alpha-SnO, atomically thin sheet, 4 layers
functional: rSCAN
electron affinity (EA): 3.86 eV
lab value: SnO (P4/nmm): electron affinity = 3.8 eV (printed film about 4 nm thick, UPS)

2H-WSSe (P63mc), atomically thin sheet, 1 layer
functional: HSE06@PBE
remark: doubtful
electron affinity (EA): 2.90 eV

ordered In0.5Ga0.5Se (Cm), atomically thin sheet, 1 layer
functional: PBE+D3(BJ)
electron affinity (EA): 4.14 eV

wurtzite CdSe, (10-10) facet, 3.8 Å film
functional: r2SCAN
electron affinity (EA): 3.70 eV
lab value: CdSe (wurtzite, P63mc): electron affinity = 4.95 eV (300 K)

Y2Te2S, S_Te^0 center in a sheet, 35-atom cell
functional: HSE06@PBE
electron affinity (EA): 4.55 eV

BN (P-6m2), atomically thin sheet, 1 layer
functional: PBEsol
electron affinity (EA): 1.28 eV
lab value: BN (cubic, F-43m): electron affinity = -0.3 eV

BiSbSe2Te (R3m), atomically thin sheet, 2 layers
functional: PBEsol+D3(BJ)
electron affinity (EA): 4.86 eV

ordered Si0.5Ge0.5 (Pmma), (100) facet, 11.9 Å film, hydrogen-capped
functional: HSE06@PBE
electron affinity (EA): 3.28 eV

layered α-LiAlO2, (11-20) facet, 5.6 Å film
functional: PBE
electron affinity (EA): 2.39 eV

tiemannite (HgSe), (110) facet, 19.9 Å film
functional: PBE
electron affinity (EA): 5.25 eV

tetragonal KHF2, (100) facet, 8.4 Å film
functional: r2SCAN
electron affinity (EA): 0.85 eV

In3Cu5O4 (P2), (100) facet, 4.5 Å film
functional: PBE
electron affinity (EA): 3.80 eV